DFT results

3C-SiC / GFN1-xTB (tight binding) / energy relative to the R3m phase: -18.98 meV per atom